compound; space group; method; result
Pt4S5Te3; P3m1; rVV10; "elastic constant C33 37.78 GPa; elastic constant C44 12.15 GPa; Poisson's ratio νH in the Hill approximation 0.304"
LiY2AuO2Te2; P-4m2; GGA-PBEsol; "elastic constant C33 99.80 GPa; elastic constant C44 28.30 GPa; Poisson's ratio νH in the Hill approximation 0.293; longitudinal sound velocity vl (polycrystalline) 4.107 km/s; vt (polycrystal) 2.220 km/s; θD^el 275.7 K"
Hf4Pd; I4/mmm; GGA-PBEsol; "elastic constant C33 131.4 GPa; elastic constant C44 75.74 GPa; Poisson's ratio νH in the Hill approximation 0.329; longitudinal sound velocity vl (polycrystalline) 3.695 km/s; vt (polycrystal) 1.867 km/s; θD^el 229.7 K"
Mg2Cd3S5; I-4m2; GGA-PBEsol; "elastic constant C33 70.27 GPa; elastic constant C44 26.56 GPa; Poisson's ratio νH in the Hill approximation 0.366; longitudinal sound velocity vl (polycrystalline) 4.695 km/s; vt (polycrystal) 2.159 km/s; θD^el 251.6 K"
TaVPd2Si4; P4/mmm; HSE; "elastic constant C33 260.4 GPa; elastic constant C44 7.79 GPa; Poisson's ratio νH in the Hill approximation 0.444"
Ti2SnAsTe2; P-4m2; HSE06+D3(BJ); "elastic constant C33 224.7 GPa; elastic constant C44 59.24 GPa; Poisson's ratio νH in the Hill approximation 0.280"
LaBiO2S; I4mm; GGA-PBEsol; "elastic constant C33 120.7 GPa; elastic constant C44 0.36 GPa; Poisson's ratio νH in the Hill approximation 0.395"
MoV2C2; R-3m; GGA-PBEsol; "elastic constant C33 433.6 GPa; elastic constant C44 110.1 GPa; Poisson's ratio νH in the Hill approximation 0.272; longitudinal sound velocity vl (polycrystalline) 7.940 km/s; vt (polycrystal) 4.445 km/s; θD^el 672.6 K"